{"formula": "CsAuAl2Br8", "sg": "R-3", "xc": "r2SCAN+rVV10", "hole effective mass in the ab plane [m_0]": 3.4, "mh* along c [m_0]": 18}
{"formula": "MgZn3Al2", "sg": "C2/c", "xc": "r2SCAN", "average Bader volume of Mg [Å^3]": 5.9, "average Bader volume of Zn [Å^3]": 18.5, "average Bader volume of Al [Å^3]": 17.5}